First-principles data

formula, space group, system, functional, remark, result, measured
Cr-Fe-Zn compound CrFeZn₂, P4/mmm, -, PET-OMat-S (machine-learned potential), not the ground state; without LO-TO splitting, ω_max(Γ) 241 cm⁻¹, -
indium scandium aluminum nitride InSc₂Al₃N₆, Amm2, -, r2SCAN, -, orientationally averaged effective hole mass (harmonic average) 0.659 m0, -
Mo10Ge3Si3, Fmm2, -, PBE, -, distance from Si to its farthest first-shell neighbor 2.824 Å, -
magnesium beryllium zinc sulfide Mg₃Be₃Zn₂S₈, C2/m, -, r2SCAN, -, average of the 6 shortest interatomic distances from the Be site 2.548 Å, -
lithium copper cobalt oxide Li₄CuCoO₄, P2/m, -, revPBE, doubtful: it includes the strain energy of another functional's geometry, enthalpy of formation -1.2 eV atom⁻¹, -
indium gallium aluminum sulfide In₂GaAlS₆, Cm, ε_biax = +3% in the (010) plane, PBEsol, -, average volume per atom 23 Å³/atom, -
ordered Hf₀.₅Ti₀.₅O₂, P4̄m2, -, PBEsol, -, calculated density 7.846 g cm⁻³; average nearest-neighbor distance 1.977 Å; lattice parameter a 3.467 Å; unit-cell parameter c 5.113 Å; average of the 4 shortest interatomic distances from the Ti site 1.953 Å, Hf0.5Ti0.5O2 (Pbcn): density = 7.21 g/cm³
barium iron tin oxide Ba₂FeSnO₆, P4/mmm, -, MACE-MPA-0 (machine-learned potential), -, elastic tensor component C44 70.22 GPa, -